| Compound | Space group | Case | Method | Remark | Result |
|---|---|---|---|---|---|
| silicon ditelluride (SiTe<sub>2</sub>) | Pa-3, No. 205 | - | MN12-SX | - | calculated band gap 0.0 eV |
| FePtAl | P6<sub>3</sub>/mmc, No. 194 | - | LAK | - | energy of formation -0.6 eV per atom |
| MnNi6Zn | P-6m2 | -3.6% uniaxial strain along [1-100], other dimensions held | r2SCAN meta-GGA | - | mean distance to the nearest neighbour 2.426 Å; shortest distance from Ni to its first shell of neighbours 2.408 Å; longest distance from Ni to its first shell of neighbours 2.583 Å |
| carbon dioxide (CO<sub>2</sub>) | P4<sub>2</sub>/mnm, No. 136 | P = 1.5 GPa | DD-r2SCANH | - | calculated band gap 11.7 eV |
| NaSrRhF6 | P312, trigonal | - | PET-MAD-S 1.6 (machine-learned potential) | - | bulk modulus 57 GPa |
| Ca<sub>3</sub>FeN<sub>3</sub> | Cmcm, No. 63 | - | GGA-PBEsol | - | energy of formation -0.9 eV per atom |
| Au<sub>2</sub>PdIn | I4/mmm, No. 139 | - | optB86b-vdW | - | volume 18 Å³ per atom |
| CoIrSb<sub>2</sub>O<sub>8</sub> | P-1, No. 2 | under biaxial strain of +0.75% in the (010) plane | GGA-PBEsol | - | density of states within about 0.4 eV of the Fermi level 0.508 states/eV per atom; energy relative to the unstrained cell 0.641 meV/atom; mean in-plane stress, positive in tension 1.481 GPa |
| SiC<sub>2</sub>N<sub>4</sub> | Pn-3m, No. 224 | +3% biaxial (001) strain at constant perpendicular cell length | HSE06 hybrid DFT | - | mean electron mass 1.11 electron masses |
| Au<sub>7</sub>Ni<sub>2</sub> | P-31m, No. 162 | - | HSE06 hybrid DFT | - | volume 16 Å³ per atom |
| Pb<sub>3</sub>Zn<sub>2</sub>CdS<sub>3</sub>Se<sub>3</sub> | Cm, No. 8 | - | HSE06 hybrid DFT | - | density 5.836 g/cm³; mean distance to the nearest neighbour 2.545 Å; lattice constant a 15.25 Å; lattice constant b 4.232 Å; lattice constant c 10.58 Å; β of the conventional cell 93.75 ° |
| Ca<sub>3</sub>Mn<sub>2</sub>O<sub>7</sub> | I4/mmm, No. 139 | - | HSE06 hybrid DFT | not the ground state; doubtful: it includes the strain energy of another functional's geometry | energy of formation -2.4 eV per atom |
| TaHf6 | I4/mmm | - | PET-MAD-S 1.6 (machine-learned potential) | - | bulk modulus 85 GPa |
| NbW<sub>2</sub>Pt<sub>2</sub>Al<sub>4</sub> | C222, No. 21 | P = 2 GPa | GGA-PBEsol | doubtful: the average over energy may be far from the value at the Fermi level itself, and can even change the other way | density of states within about 0.2 eV of the Fermi level 0.710 states/eV per atom |
| Sc<sub>2</sub>H<sub>2</sub>IBr<sub>3</sub> | P3m1, No. 156 | - | r2SCAN+D3(BJ) | - | energy of formation -1.6 eV per atom |
| Ta<sub>4</sub>Nb<sub>7</sub> | P-1, No. 2 | - | r2SCAN meta-GGA | - | density of states within about 0.4 eV of the Fermi level 1.357 states/eV per atom |
| In<sub>2</sub>GaTe<sub>2</sub>S | P4mm, No. 99 | P = 2 GPa | DFT-LDA | - | density of states within about 0.2 eV of the Fermi level 0.413 states/eV per atom |
| TaIrCo<sub>4</sub> | F-43m, No. 216 | under biaxial strain of +1.5% in the (001) plane | HSE06 hybrid DFT | - | density of states within about 0.2 eV of the Fermi level 0.384 states/eV per atom; spin polarisation near the Fermi level -80.68 %; largest spin moment on one atom 2.124 μB |
| VSn<sub>2</sub>PtTe<sub>8</sub> | P-3m1, No. 164 | - | rev-vdW-DF2 | - | calculated band gap 0.0 eV |
| TiAg2Al5 | I4/mmm | - | HSE12 | - | calculated band gap 0.0 eV |
| Ca<sub>2</sub>Ni<sub>3</sub>As | R-3m, No. 166 | strained +3.6% in shear between [0001] and [11-20] | r2SCAN meta-GGA | - | mean distance to the nearest neighbour 2.660 Å; shortest distance from As to its first shell of neighbours 2.494 Å; longest distance from As to its first shell of neighbours 2.569 Å |
| TiPtAl | P6<sub>3</sub>/mmc, No. 194 | - | r2SCAN meta-GGA | - | density of states within about 0.2 eV of the Fermi level 0.647 states/eV per atom |
| niobium monoselenide (NbSe) | P6<sub>3</sub>/mmc, No. 194 | - | GGA-PBEsol | - | volume 17 Å³ per atom |
| CoAu<sub>3</sub> | I4/mmm, No. 139 | - | r2SCAN-L | not the ground state; doubtful: it includes the strain energy of another functional's geometry | energy of formation 0.2 eV per atom |
| Mg4Hg3S6Se | R3m | - | HSE06 hybrid DFT | - | volume 25 Å³ per atom |
| ordered W<sub>1.5</sub>Mo<sub>1.5</sub>Pt | P-4m2, No. 115 | - | PET-OMat-S (machine-learned potential) | - | shear modulus (Hill average) 94.44 GPa; Young's modulus (Hill average) 252.8 GPa; elastic constant C11 318.0 GPa; elastic constant C12 231.9 GPa; elastic constant C13 232.0 GPa; elastic constant C33 319.5 GPa |
| LaY2ScP4 | Imma | Imma order with 62% unlike pairs | r2SCAN meta-GGA | - | energy of formation -1.7 eV per atom |
| Cr<sub>5</sub>Fe<sub>3</sub> | Cmmm, No. 65 | - | r2SCAN meta-GGA | doubtful | density of states within about 0.2 eV of the Fermi level 0.588 states/eV per atom; spin polarisation near the Fermi level 38.29 %; shear modulus (Hill average) 96.62 GPa; Young's modulus (Hill average) 224.1 GPa; largest spin moment on one atom 2.863 μB; Poisson's ratio (Hill average) 0.160 |
| fcc elemental gallium | - | - | HSE06 hybrid DFT | doubtful: it includes the strain energy of another functional's geometry | energy relative to the Pa-3 structure -37.98 meV/atom |
| NbCoCu<sub>4</sub> | F-43m, No. 216 | under biaxial strain of -3% in the (001) plane | r2SCAN+rVV10 | - | energy relative to the unstrained cell 26.03 meV/atom; mean in-plane stress, positive in tension -12.04 GPa |
| SrNiS3 | P63/mmc | - | r2SCAN meta-GGA | - | density of states within about 0.2 eV of the Fermi level 0.270 states/eV per atom |
| Cu<sub>6</sub>Pd<sub>2</sub>BiSb | P-6m2, No. 187 | lattice parameters set to Cu<sub>6</sub>In<sub>2</sub>BiSb values | r2SCAN meta-GGA | doubtful: the k-mesh, or the interpolation on it, may be too coarse | density of states within about 0.2 eV of the Fermi level 0.335 states/eV per atom |